At the HSE06 + spin-orbit coupling level, n-type carriers in PtSrGe (#198) shows a Seebeck coefficient at 900 K (doping 1e+18 per cm³) of 20 μV/K, a Seebeck coefficient at 900 K (doping 1e+19 per cm³) of 20 μV/K, a Seebeck coefficient at 900 K (doping 1e+20 per cm³) of 19 μV/K and a Seebeck coefficient at 900 K (doping 1e+21 per cm³) of 19 μV/K.
According to r2SCAN + spin-orbit coupling, n-type carriers in tin(II) sulfide (SnS) (#63) (remark: The undoped crystal's own electrons and holes change the coefficient by 10 μV/K or more up to 10¹⁸ per cm³ at 900 K, and the second set's often at heavier doping and lower temperature too. Those values hang on the gap, and on giving electrons and holes the same relaxation time. r2SCAN usually makes a gap too narrow. HSE06 gives these bands a gap of 1.31 eV) has a Seebeck coefficient at 900 K (doping 1e+18 per cm³) of -498 μV/K, a Seebeck coefficient at 900 K (doping 1e+19 per cm³) of -405 μV/K, a Seebeck coefficient at 900 K (doping 1e+20 per cm³) of -217 μV/K and a Seebeck coefficient at 900 K (doping 1e+21 per cm³) of -87 μV/K.
According to r2SCAN + spin-orbit coupling, holes in TeSe2 (R-3m) (remark: The undoped crystal's own electrons and holes change the coefficient by 10 μV/K or more up to 10¹⁹ per cm³ at 300 K, up to 10²⁰ at 600 K and up to 10²⁰ at 900 K, and the second set's often at heavier doping and lower temperature too. Those values, of which some even have their sign reversed, hang on the gap, and on giving electrons and holes the same relaxation time. r2SCAN usually makes a gap too narrow. HSE06 gives these bands a gap of 0.32 eV) has a Seebeck coefficient at 900 K (doping 1e+18 per cm³) of -26 μV/K, a Seebeck coefficient at 900 K (doping 1e+19 per cm³) of 12 μV/K, a Seebeck coefficient at 900 K (doping 1e+20 per cm³) of 222 μV/K and a Seebeck coefficient at 900 K (doping 1e+21 per cm³) of 126 μV/K.
According to HSE06 + spin-orbit coupling, hole transport in InPt5P (#123) has a Seebeck coefficient at 900 K (doping 1e+18 per cm³) of -3 μV/K, a Seebeck coefficient at 900 K (doping 1e+19 per cm³) of -3 μV/K, a Seebeck coefficient at 900 K (doping 1e+20 per cm³) of -2 μV/K and a Seebeck coefficient at 900 K (doping 1e+21 per cm³) of 5 μV/K.
According to HSE06 + spin-orbit coupling, n-type carriers in CdNa2Cl4 (#55) has a Seebeck coefficient at 900 K (doping 1e+18 per cm³) of -525 μV/K, a Seebeck coefficient at 900 K (doping 1e+19 per cm³) of -329 μV/K and a Seebeck coefficient at 900 K (doping 1e+20 per cm³) of -149 μV/K.
According to HSE06 + spin-orbit coupling, electrons in Ba2SrF6 (Immm) has a Seebeck coefficient at 900 K (doping 1e+18 per cm³) of -551 μV/K, a Seebeck coefficient at 900 K (doping 1e+19 per cm³) of -354 μV/K and a Seebeck coefficient at 900 K (doping 1e+20 per cm³) of -171 μV/K.
According to r2SCAN + spin-orbit coupling, hole transport in ilmenite-type zinc metatitanate has a Seebeck coefficient at 900 K (doping 1e+18 per cm³) of 867 μV/K, a Seebeck coefficient at 900 K (doping 1e+19 per cm³) of 668 μV/K, a Seebeck coefficient at 900 K (doping 1e+20 per cm³) of 470 μV/K and a Seebeck coefficient at 900 K (doping 1e+21 per cm³) of 273 μV/K.
According to r2SCAN + spin-orbit coupling, hole transport in C20H12FeN8Pt (#2) has a Seebeck coefficient at 900 K (doping 1e+18 per cm³) of 778 μV/K, a Seebeck coefficient at 900 K (doping 1e+19 per cm³) of 581 μV/K, a Seebeck coefficient at 900 K (doping 1e+20 per cm³) of 383 μV/K and a Seebeck coefficient at 900 K (doping 1e+21 per cm³) of 189 μV/K.